Relaxed structures from a DFT study of the reaction HCOOH* → COOH* + H* on Mo(110) precovered with 5.3 I per nm²

They can include metastable forms and reference structures, such as a clean host or a free molecule. Learned potentials proposed many of the starting structures, and made any amorphous part.

A slab (I6Mo64), relaxed in rev-vdW-DF2 with the first 32 atoms held:
70
Lattice="10.9074 0 0 -3.6358 10.2836 0 0 0 22.5" pbc="T T F"
Mo 0 0 6
Mo 2.727 0 6
Mo 5.454 0 6
Mo 8.181 0 6
Mo -0.909 2.571 6
Mo 1.818 2.571 6
Mo 4.545 2.571 6
Mo 7.272 2.571 6
Mo -1.818 5.142 6
Mo 0.909 5.142 6
Mo 3.636 5.142 6
Mo 6.363 5.142 6
Mo -2.727 7.713 6
Mo 0 7.713 6
Mo 2.727 7.713 6
Mo 5.454 7.713 6
Mo 0.909 1.285 8.226
Mo 3.636 1.285 8.226
Mo 6.363 1.285 8.226
Mo 9.089 1.285 8.226
Mo 0 3.856 8.226
Mo 2.727 3.856 8.226
Mo 5.454 3.856 8.226
Mo 8.181 3.856 8.226
Mo -0.909 6.427 8.226
Mo 1.818 6.427 8.226
Mo 4.545 6.427 8.226
Mo 7.272 6.427 8.226
Mo -1.818 8.998 8.226
Mo 0.909 8.998 8.226
Mo 3.636 8.998 8.226
Mo 6.363 8.998 8.226
Mo 2.725 0.007 10.45
Mo 4.555 2.564 10.414
Mo 9.988 2.578 10.414
Mo 0.911 5.135 10.449
Mo 5.47 0.005 10.467
Mo 1.818 2.571 10.474
Mo 7.272 2.571 10.465
Mo 3.628 5.15 10.48
Mo 6.347 5.146 10.463
Mo 9.073 5.137 10.468
Mo -2.717 7.704 10.463
Mo 0 7.713 10.479
Mo 2.717 7.721 10.463
Mo 5.454 7.713 10.483
Mo -3.627 10.276 10.48
Mo 4.56 10.279 10.462
Mo 0.835 1.324 12.562
Mo 3.667 1.269 12.644
Mo 6.317 1.34 12.58
Mo 9.055 1.298 12.645
Mo 2.8 3.818 12.562
Mo 5.489 3.845 12.645
Mo 8.224 3.804 12.582
Mo -0.03 3.874 12.644
Mo -0.879 6.383 12.565
Mo 4.498 6.472 12.606
Mo 0.88 9.042 12.565
Mo 6.409 8.954 12.606
Mo 1.822 6.418 12.745
Mo 7.249 6.412 12.734
Mo -1.823 9.007 12.745
Mo 3.66 9.015 12.735
I 2.187 0.656 14.948
I 1.449 4.486 14.949
I 5.512 5.402 14.988
I -1.974 7.144 14.982
I 1.974 8.282 14.982
I 5.394 10.023 14.988
